Simulation summary

DFT-HSE06 run on interstitial H near the interface of amorphous SiO2 on amorphous InGaZnO4 (model 2), d = 0.6 Å from interface 1 into a-InGaZnO4, bonding: 1 O (q = +1), 1 In + 1 Zn (q = -1) (remark: one site in one model; shallow levels aren't counted; includes a wider rearrangement of the stack) finished: equilibrium charge state over the entire bandgap of amorphous InGaZnO4 = 1 e
DFT-r2SCAN run on Al on Ga's site with added F near the interface of amorphous Al2O3 on amorphous InGaZnO4, 6.3 Å into the amorphous InGaZnO4 from interface 1 (remark: one site in one model; shallow levels aren't counted) finished: equilibrium charge state over the entire bandgap of amorphous InGaZnO4 = -1 e
HISS run on O-vacancy defect near the interface of an amorphous HfO2 film on amorphous InGaZnO4, distance to interface 2 = 2.8 Å, in a-InGaZnO4, nearest neighbors 1 × Ga, 2 × In, 1 × Zn (remark: one site in one model; shallow levels aren't counted; the defect moves or rebonds away from this site; a lower structure may be missing) finished: equilibrium charge state over the entire bandgap of amorphous InGaZnO4 = 2 e